Simulation summary

* rhombohedral Bi2Se3 [R-3m], molybdenum substitutional on bismuth: r2SCAN+rVV10 r_min(Mo–Se), charge state q = +3 2.43 Å, Δr(Mo) from the lattice site, q = +3 0.05 Å, r_min(Mo–Se), charge state q = +2 2.48 Å, Δr(Mo) from the lattice site, q = +2 0.09 Å, r_min(Mo–Se), charge state q = +1 2.56 Å, Δr(Mo) from the lattice site, q = +1 0.22 Å